Q: What does r2SCAN on HSE06 geometries give for Ag replacing Al (Ag_Al) in 2H-AlN (charge +1, spin 3/2, about C3v symmetry, nucleus: Al with 4 N at 1.88 to 1.89 Å, 3.14 Å from the atom with the most spin, mean of 3 alike) (remark: the isotropic part lacks core polarization)?
A: The isotropic hyperfine parameter a for ²⁷Al is -4.21 MHz and the axial part b of the aluminum-27 hyperfine interaction (A∥ = A_iso + 2b) is 0.39 MHz.

Q: What does PBEsol on HSE06 geometries give for a Pt interstitial defect (Pt_i) in corundum (Al2O3) (charge -1, spin 1/2, about C1 symmetry, nucleus: Al with 5 O at 1.84 to 1.94 Å, 2.29 Å from the atom with the most spin) (remark: this charge is never the stable one; the isotropic part lacks core polarization)?
A: The isotropic hyperfine parameter a for ²⁷Al is 167 MHz and the axial part b of the aluminum-27 hyperfine interaction (A∥ = A_iso + 2b) is 8.32 MHz.